Simulation summary

wurtzite gallium(III) nitride (P6$_3$mc), V$_\text{Ga}$-F$_\text{N}$, charge 0, spin 1/2, about C1 symmetry, nucleus: Ga with 4 N at 1.94 to 1.95 Å, 4.74 Å from the atom with the most spin
functional: HSE06
⁶⁹Ga quadrupole coupling constant: 1.41 MHz
nuclear quadrupole coupling asymmetry η: 0.41
spin density integrated over the atom's Voronoi cell: 0.003 electrons
p-projected spin magnetization within the atom's PAW sphere: 0.002 electrons
integrated d spin density inside the atomic PAW sphere: 0.001 electrons